Calculated properties

r2SCAN+rVV10 gives the etch step *NH + HBr(g) → Br (on 1 Al) + *NH-H (HBr splitting its H-Br bond) on AlN(10-10), with one F on each top Al and one H on each top N (0.93 nm² cell) a new N-H bond length in the product of 1.03 angstrom.